First-principles data

amorphous InGaZnO4 of low density (5.53 g/cm³), O atom (bonded to 2 In and 1 Zn; 3.03 Å from the defect) at interstitial H (charge -1; as a hydroxyl; nearest metals Ga at 2.4 Å, Zn at 2.5 Å, In at 3.1 Å, Ga at 3.4 Å and Zn at 3.6 Å)
functional: r²SCAN
remark: such values missed their lab check; a learned potential made the glass; metals trap two of the electrons, and in HSE06 such forms are almost never as stable as charge +1; includes a lasting rearrangement of the glass
quadrupole coupling C_Q of ¹⁷O: 4.04 MHz
field-gradient asymmetry η: 0.88